Calculated properties

| compound | symmetry | case | theory | remark | result |
|---|---|---|---|---|---|
| CH<sub>3</sub>C(CH)CHC(CH<sub>2</sub>)CH<sub>3</sub>(ads) on O-precovered Ru(10-15) with an O areal density of 13.3 × 10^14 cm⁻² | - | 1.35 nm² cell | r²SCAN+rVV10//rev-vdW-DF2 | the same calculation in rev-vdW-DF2 missed its lab check on clean surfaces; the layer rearranges into a higher form than its reference, and a lower one may exist; the search may have missed a lower arrangement of the layer | formation energy w.r.t. CH<sub>4</sub>(g) + H<sub>2</sub>(g) 7.25 eV; shift in adsorption energy vs. the clean surface (positive if weaker) 2.65 eV |
| monoclinic hafnium dioxide | - | tin incorporated on the hafnium sublattice adjacent to scandium incorporated on the hafnium sublattice (Sn<sub>Hf</sub>–Sc<sub>Hf</sub>), charge 0, spin 1/2, about C1 symmetry, nucleus: O with 3 Hf at 2.03 to 2.16 Å, 2.78 Å from the atom with the most spin | PBEsol on HSE06 geometries | - | ¹⁷O isotropic hyperfine coupling constant -4.54 MHz; ¹⁷O anisotropic hfi parameter (A∥ − a)/2 -11.1 MHz; ¹⁷O quadrupolar coupling constant C<sub>Q</sub> -1.17 MHz; spin-up minus spin-down electron count in the atom's Voronoi cell 0.070 electrons |
| amorphous In-Ga-Zn oxide (In:Ga:Zn = 3:1:1) | - | O atom (neighbours Ga at 1.77 Å (which has 5 O), Ga at 1.82 Å (5 O); 2.56 Å from the defect) at interstitial H (charge -1; as H on metal; nearest metals In at 1.8 Å, In at 2.2 Å, In at 2.8 Å, Ga at 3.6 Å and In at 3.6 Å) | HSE06 ΔSCF on r²SCAN geometries | not checked against measurements; a learned potential made the glass; the structure isn't a minimum in HSE06; usually not the lowest form at this charge; includes a lasting rearrangement of the glass; without the cell's charged background, about 0.2 eV higher per unit of positive charge | O 1s BE shift vs. mean O BE of the defect-free film -1.07 eV |
| SiO<sub>2</sub>-on-GaN heterostructure with (1-100) substrate orientation | - | O atom (bonded to 1 H at 0.97 Å, 1 Si at 1.71 Å and 1 Ga at 2.00 Å; 1.7 Å from the defect's centre; 0.9 Å into the amorphous SiO2 from the interface) at a Ga dangling bond (backed by three N) with added H (charge +2; 0.3 Å into the amorphous SiO2 from the interface) in a stack | HSE | one small model of the interface; the passivant doesn't stay bonded at the defect; a bond of the stack has broken; the defect has rebonded away from its first site | ground-state IAO charge of O -0.72 e |
| sinoite (disilicon dinitride oxide) | - | silicon monovacancy adjacent to an oxygen monovacancy (V<sub>Si</sub>–V<sub>O</sub>), in its lowest form at each charge | HSE | the supercell may bias an open shell's anisotropy; not checked against measurements | minimum principal component of the elastic dipole tensor, charge state -1, Fermi level at the valence band maximum (positive for expansion) 3.1 eV; intermediate principal value of the elastic dipole tensor (positive = expansive) for charge state -1, Fermi level at the VBM 3.3 eV; largest eigenvalue of the defect force-dipole tensor at charge -1, with the Fermi level at the valence band edge (positive when the defect expands the lattice) 9.9 eV |
| zinc-blende InP | F-43m | Se on P's site next to a vacancy of P, charge +1, spin 1/2, about C1 symmetry, nucleus: P with 4 In at 2.54 to 2.57 Å, 6.46 Å from the atom with the most spin | r²SCAN on HSE06 geometries | this charge is never the stable one | spin-up minus spin-down electron count in the atom's Voronoi cell 0.064 electrons |
| amorphous Si<sub>3</sub>N<sub>4</sub> with one added Mn atom | - | charge +3, Fermi level at mid-gap, mean over cells' lowest sites | r²SCAN+rVV10 on r²SCAN geometries | not checked against measurements; a learned potential made the glass; charge or spin leaves the guest in some cells; the guest binds to a flaw of the glass in some cells; the glass settled further in some cells | insertion energy relative to bulk Mn 2.62 eV; dissolution energy with respect to a free Mn atom -0.83 eV |
| SiH<sub>2</sub>Cl<sub>2</sub> adsorbed on GaN(0001) with 3/4 of the surface Ga atoms capped by H | - | coverage 0.95 per nm², intact | RPBE-D3//r²SCAN+rVV10 | not checked against measurements; the slab has an unscreened polarization field; at best metastable, as a reacted form is lower in r2SCAN+rVV10; a bond of the surface opens | E<sub>ad</sub> (negative values indicate attraction to the surface) -0.58 eV |
| Si0.5Ge0.5(100)-(2×1), with one H on each dimer atom | - | Si atom (in C4H13N2Si; bonded to H and 2 N, and to Si of the surface) of the adsorbed product of the step Si-H* + SiH(NMe2)3 → Si-SiH(NMe2)2* + HNMe2, coverage 0.82 per nm² | HSE06 ΔSCF on r²SCAN+rVV10 geometries | its lab check passed, but had no case like this; one random arrangement of the alloy; the product may have lower forms | E<sub>B</sub>(Si 2p3/2) (adsorbate-free surface E<sub>vac</sub> = 0, calibrated to one experimental line) 104.98 eV; Si 2p3/2 BE shift from the substrate signal 0.98 eV |
| ditantalum carbide (Ta<sub>2</sub>C) | P-3m1, trigonal | oxygen interstitial migration, in the slowest direction, along [001] | PBEsol + harmonic transition-state theory on rescaled r²SCAN geometries and vibrations | not checked against measurements; one saddle of the network is mostly a move of host atoms, with an assumed prefactor | log10 diffusivity (m²/s, T = 100 °C) -65.7; log10 diffusivity (m²/s, T = 400 °C) -38.7; log10 diffusivity (m²/s, T = 800 °C) -26.2; activation energy for diffusion from the Arrhenius slope at 400 °C 4.49 eV; base-10 logarithm of the Arrhenius prefactor for diffusion in m²/s at 400 °C -5.1 |
| TS of the silylation MoF<sub>5</sub>(g) + SiHCl<sub>3</sub>(g) → Mo(SiCl<sub>3</sub>)F<sub>4</sub>(g) + HF(g) | - | doublet path | ωB97X-V | - | H-F distance (forming bond) 1.20 Å; MBO of the forming H–F bond 0.39 |
| clean TiN(100) | - | F atom (bonded to Ti of the surface; one of 2 alike) of the adsorbed product of the step WF5* → WF4* + F* (earlier: WF6 dissociates at its bond to F), coverage 0.86 per nm² | r²SCAN on r²SCAN+rVV10 geometries | the product may have lower forms | F Bader charge (ground state) -0.66 e; final-state Bader charge of F, including the core-hole charge 0.01 e; number of electrons gained by the adsorbate on core-hole formation from Bader analysis, which overestimates the charge transfer 0.44; range (max − min) of F 1s shifts over like atoms in the initial-state approximation 0.06 eV |
| oxygen interstitial (O_i) in a-InGaZnO<sub>4</sub> quenched at a rate of 270 K/ps | - | at a site where it rests at charge 0 as a peroxide ion, with O bonded to Zn at 2.00 Å, In at 2.09 Å, and O bonded to In at 2.12 Å, Zn at 2.27 Å, Zn at 2.32 Å | HISS | a learned potential made the glass; not checked against measurements, and a related check on crystals missed; one site in one model; includes a lasting rearrangement of the glass | (0/2-) CTL below the CBM 1.67 eV; (0/2-) CTL above the VBM 1.47 eV |
| a-HfO<sub>2</sub>-coated a-In<sub>2</sub>O<sub>3</sub> | - | In atom (bonded to 6 O at 2.09 to 2.21 Å; 3.2 Å from the defect's centre; 2.2 Å into the amorphous In2O3 from the interface) at an In vacancy with added 3 H (charge +2; 3.5 Å into the amorphous In2O3 from the interface) in a stack | HSE06 ΔSCF | atoms' shifts narrowly missed their lab check; one small model of the interface; includes a wider rearrangement of the stack | In 3d BE shift vs. the same atom without the defect 0.40 eV |
| N-site-doped InN (P63mc, [S]/([S]+[N]) = 6.25%, N_S = 2.0×10²¹ cm⁻³) | - | periodic array of neutral dopants, at the undoped r2SCAN lattice, no spin-orbit coupling | r²SCAN | the same calculation in HSE06 missed its lab check | rigid-band optical mass m*<sub>opt</sub> along c of the undoped crystal at matched electron density 0.549 mₑ; basal-plane (⊥ c) electron conductivity mass of the pristine host under equivalent rigid-band n-type doping 0.590 mₑ |
| the reaction Hf(NH2)F* → Hf(NH)F* + H* on Hf/N-terminated HfN(100) | - | - | harmonic transition-state theory on optB88-vdW//rev-vdW-DF2 | the same calculation in rev-vdW-DF2 missed its lab check on barriers; the barrier may be too low, as DFT didn't follow the whole path | decadic logarithm of the forward rate coefficient in s⁻¹ at 200 °C 4.9; decadic logarithm of the forward rate coefficient in s⁻¹ at 300 °C 6.3; decadic logarithm of the forward rate coefficient in s⁻¹ at 400 °C 7.3; log10 of the backward rate constant in site⁻¹ s⁻¹ at 300 °C and unit coverages 1.1 |
| amorphous gallium zinc oxide with an atomic Ga:Zn ratio of 2:1 | - | mean spectrum of 8 random O atoms, defect-free, quenched sample 1, 1 eV broadening, energy scale calibrated to ZnO's measured peak | LAK with a full core hole on r²SCAN geometries | not checked against measurements; a learned potential made the glass | O K-edge peak absorption cross section (single peak) 1.09 Mb |
| Ta2N | P-31m | B migration by the interstitial mechanism, at rest B takes a site of N and pushes that atom out, at the highest saddle for diffusion in three dimensions, B next to 5 Ta, host N displaced off the lattice sites | r²SCAN | - | minimum B-Ta distance 2.01 Å; off-center displacement of B from the vacancy at the nearest ideal N site 1.46 Å; jump length λ of the boron atom 2.23 Å |
| TaP | I41md | free-standing 0.57 nm thick (001) film, 4 atomic layers, unlike faces with the top one Ta-terminated, with 9 N atoms/nm² adsorbed in an ordered layer on the top face, 300 K, current along the less conductive in-plane <100> axis | r²SCAN | not checked against measurements | ballistic Landauer conductance per unit width at μ − E<sub>F</sub> = -0.2 eV 5.09 G₀/nm; ballistic Landauer conductance per unit width at μ − E<sub>F</sub> = -0.1 eV 5.46 G₀/nm; ballistic Landauer conductance per unit width at μ − E<sub>F</sub> = +0.1 eV 4.35 G₀/nm; ballistic Landauer conductance per unit width at μ − E<sub>F</sub> = +0.2 eV 3.76 G₀/nm |
| gaseous InMe2(OMe) | - | name: methoxodimethylindium | binary-encounter-Bethe (BEB) theory on G0W0 levels//ωB97X-D3(BJ) | not checked against measurements | k<sub>iz</sub> (Maxwellian, T<sub>e</sub> = 2 eV) 4.3e-16 m³/s; k<sub>iz</sub> (Maxwellian, T<sub>e</sub> = 3 eV) 3.4e-15 m³/s; k<sub>iz</sub> (Maxwellian, T<sub>e</sub> = 5 eV) 2.1e-14 m³/s; k<sub>iz</sub> (Maxwellian, T<sub>e</sub> = 10 eV) 1.1e-13 m³/s |
| Cu at the fcc Al Σ19(331)[1-10] symmetric tilt grain boundary | - | most stable site, one solute atom per 0.87 nm² | r²SCAN | - | shortest Cu–Al interatomic distance involving the solute 2.36 Å; Bader charge on the Cu solute atom -2.47 e; Voronoi volume of the Cu solute 13.9 Å3 |
| Al/V co-substituted Pca2₁ ZrO<sub>2</sub> (Al on 3.12% of cation sites, V on 3.12% of cation sites) | - | stress-free, one quasi-random Zr30AlVO64 cell, uniform polarization reversal with the polar and spacer layers swapping roles | r²SCAN | not checked against measurements | energy barrier for polarization reversal 17.4 meV per formula unit; energy of the switched state relative to the initial state, with the dopant sites unchanged -3.2 meV per formula unit; spontaneous polarisation along c, taken as half the switched charge 42.5 μC/cm2 |
| AlCl3* → AlCl2* + Cl* on Ir-precovered Al/Ir-terminated IrAl(110) (15.6 Ir/nm²) | - | slab area 1.02 × 10⁻¹⁴ cm² per cell | rev-vdW-DF2 | this method missed its lab check on clean surfaces' barriers; an adsorbed state may be short-lived | activation energy from the adsorbed reactant 0.19 eV |
| α-aluminium oxide | - | interstitial oxygen adjacent to hafnium incorporated on the aluminum sublattice (O<sub>i</sub>–Hf<sub>Al</sub>), charge +2, spin 1/2, about C1 symmetry | DD-PBE0 on HSE06 geometries | - | net spin magnetization summed over all Al sites -0.01 electrons; net spin magnetization summed over all Hf sites 0.00 electrons; net spin magnetization summed over all O sites 1.01 electrons |
| Ge–Si bond cleavage in Ge(OH)F<sub>2</sub>-SiH<sub>3</sub> (a cluster model of SiGe) by F⁻ in aqueous solution | - | 3 further explicit waters, etchant at 1 mol/L, associative path | DLPNO-CCSD(T)/CBS//B3LYP-D4 plus ωB97M-V/SMD solvation | this method missed its lab check; ωB97M-V's barriers for Ge and SiGe are far above those from measured etch rates | free energy of activation ΔG<sub>act</sub> (25 °C, max. rise from reactants or any prior minimum) 176.5 kJ/mol; log10 of the per-bond transition state theory rate in s⁻¹ at 25 °C in 1 M etchant -18.1 |
| gaseous HfCl4(NHMe2) | - | name: tetrachloro(dimethylamine)hafnium | binary-encounter-Bethe (BEB) theory on G0W0 levels//ωB97X-D3(BJ) | not checked against measurements | k<sub>iz</sub> (Maxwellian, T<sub>e</sub> = 2 eV) 4.6e-16 m³/s; k<sub>iz</sub> (Maxwellian, T<sub>e</sub> = 3 eV) 4.6e-15 m³/s; k<sub>iz</sub> (Maxwellian, T<sub>e</sub> = 5 eV) 3.3e-14 m³/s; k<sub>iz</sub> (Maxwellian, T<sub>e</sub> = 10 eV) 1.8e-13 m³/s |
| amorphous In-Ga-Zn-O (In:Ga:Zn = 3:2:1) | - | O atom (bonded to 2 In and 1 Ga; to 2 In and 2 Ga without the defect; 3.05 Å from the defect) at an O vacancy (charge 0; the missing O was bonded to 1 In, 2 Ga and 1 Zn; nearest metals Ga at 1.8 Å, In at 1.8 Å, Zn at 2.5 Å, Ga at 2.5 Å and Ga at 3.5 Å) | r²SCAN | such values missed their lab check; a learned potential made the glass | ¹⁷O C_Q 1.54 MHz; quadrupole asymmetry parameter η 0.40 |
| the aqueous reaction HF + SiH2(NH2)2 → SiHF(NH2)2 + H2 | - | undissociated molecules at 1 mol/L in pure water, no explicit solvent | DLPNO-CCSD(T)/CBS//B3LYP-D4 plus ωB97M-V/SMD solvation | checked against only a few measurements; the continuum hydrates HF too weakly | ΔG<sub>rxn</sub> at 25 °C -130.3 kJ/mol |
| B4 zinc(II) oxide | - | gold incorporated on the zinc sublattice (Au<sub>Zn</sub>), charge +1, Au relaxed off the site, no free-carrier scattering, 1e20 defects/cm³ | r²SCAN + T-matrix and Boltzmann transport | this method missed its lab check on dopants that give free carriers; the defect's scattering is probably a little low; sensitive to a small gap between the defect's levels | mean phonon-defect scattering rate at 1.5 THz (force-constant perturbation only) 2.2 ns⁻¹; mean phonon-defect scattering rate at 2 THz (force-constant perturbation only) 9.8 ns⁻¹; mean phonon-defect scattering rate at 3 THz (force-constant perturbation only) 45 ns⁻¹; mean phonon-defect scattering rate at 4 THz (force-constant perturbation only) 49 ns⁻¹ |
| 2H-aluminium nitride | - | yttrium incorporated on the aluminum sublattice adjacent to titanium incorporated on the aluminum sublattice (Y<sub>Al</sub>–Ti<sub>Al</sub>), charge 0, spin 1/2, about Cs symmetry, nucleus: Ti with 4 N at 1.96 to 2.05 Å, part of the defect and with the most spin | DD-PBE0 on HSE06 geometries | transition-metal guests' couplings missed their lab check; much of the isotropic part may be the PAW potential's error; the orbital term is left out, and may be large | ⁴⁷Ti isotropic hyperfine coupling constant 34.1 MHz |
| Si4O5N2 on Si(001) | - | Si atom (bonded to 1 N at 1.80 Å and 3 Si at 2.29 to 2.45 Å; 1.0 Å from the defect's centre; 1.3 Å into the amorphous Si4O5N2 from the interface) at an N vacancy (charge -1; 1.6 Å into the amorphous Si4O5N2 from the interface) in a stack | PBEsol ΔSCF on HSE06 geometries | atoms' shifts narrowly missed their lab check; one small model of the interface; the frozen core made Si's shifts 12% too large in test molecules; includes this model's interface dipole | final-state contribution to the Si 2p core-level shift relative to the mean line inside defect-free Si 0.46 eV |
| SiCl on P-precovered (6.2 P/nm²) Ru/Si-terminated CsCl-type RuSi(110) | - | 0.97 nm² cell | rev-vdW-DF2 | - | net adsorbate charge (Bader partitioning of the electron density) 0.42 e; ΔΦ (after minus before adsorption) -0.07 eV; highest harmonic wavenumber of the adsorbate 578 1/cm |